{"formula": "monoclinic Ca5Ge3O11 (01-1) surface", "sg": "C2/m", "xc": "r²SCAN", "surface formation energy [J/m2]": 0.80}
{"formula": "Zr2Ge3", "sg": "Pmmn", "case": "(111) surface", "xc": "r²SCAN", "surface formation energy [J/m2]": 1.15}
{"formula": "monoclinic Cs5Ge3 (101) surface", "sg": "C2", "xc": "r²SCAN", "remark": "perhaps lowered by a distortion", "surface formation energy [J/m2]": 0.09}
{"formula": "cubic Zr2SnN4 (110) surface", "sg": "Fd-3m", "xc": "r²SCAN+rVV10", "surface formation energy [J/m2]": 1.98}
{"formula": "Hf2Pt2SnGe", "sg": "Pmn21", "case": "(010) surface", "xc": "r²SCAN+rVV10", "surface formation energy [J/m2]": 1.74}
{"formula": "orthorhombic vanadium pentoxide (001) surface", "sg": "Pnma", "xc": "r²SCAN+rVV10", "surface formation energy [J/m2]": 0.21}
{"formula": "wurtzite aluminum antimonide (10-10) surface", "xc": "r²SCAN+rVV10", "surface formation energy [J/m2]": 0.67}
{"formula": "Ra6Pt2Se", "sg": "C2/m", "case": "(001) surface", "xc": "r²SCAN", "surface formation energy [J/m2]": 0.20}
{"formula": "orthorhombic Ti2GeSe (011) surface", "sg": "Pmma", "xc": "r²SCAN+rVV10", "surface formation energy [J/m2]": 1.42}
{"formula": "tetragonal PbCd7Be8Te16 (100) surface", "sg": "P-4", "xc": "r²SCAN+rVV10", "surface formation energy [J/m2]": 0.37}
{"formula": "Mg3Ti2H", "sg": "Cmcm", "case": "(001) surface", "xc": "r²SCAN", "surface formation energy [J/m2]": 0.73}
{"formula": "tetragonal LaRuIrSi2 (116) surface", "sg": "I-4m2", "xc": "GGA-PBEsol", "surface formation energy [J/m2]": 1.85}